Within DFT-r2SCAN, a (001) film of Fe2PdNi6 (about 7 Å thick (on the ordered crystal's own axes), with Mn for the outermost Ni) is found to have a magnetic moment of 1.93 μB/atom.
The (110) facet of V2Fe3Al in P4/mmm (8.0 Å film) was studied in DFT-PBEsol, where its magnetic moment equals 0.00 μB/atom.
Co4NiIn5 in P4/mmm was studied in HSE12, where its magnetic moment equals 0.65 μB/atom.
Within SOGGA, TiAu2 in I4/mmm is found to have a magnetic moment of 0.11 μB/atom.
Within BEEF-vdW, the (100) facet of TiV2Mn in Immm (7.3 Å film) is found to have a magnetic moment of 0.41 μB/atom.
Within DFT-r2SCAN, the (110) facet of Zr2Ti2CrN5 in I4mm (8.7 Å film) (remark: not the ground state) is found to have a magnetic moment of 0.28 μB/atom.
Within HISS, Rh5Ni4 in I4/mmm is found to have a magnetic moment of 1.09 μB/atom.
A film, in (10-10) orientation, of GdLa2O3 (about 9 Å thick (on the ordered crystal's own axes), with Y for the outermost La) was studied in DFT-PBEsol, where its magnetic moment equals 1.21 μB/atom.
A (110) film of FePd2Zn (about 8 Å thick, with Ga for the outermost Zn) was studied in DFT-PBEsol, where its magnetic moment equals 0.83 μB/atom.
Within MS-B86bl, MnNiSn in F-43m is found to have a magnetic moment of 1.25 μB/atom.
Within DFT-PBEsol, Ti2Pd2Sn in R-3m is found to have a magnetic moment of 0.29 μB/atom.
Y3RhO7 in C2221 was studied in DFT-r2SCAN, where its magnetic moment equals 0.18 μB/atom.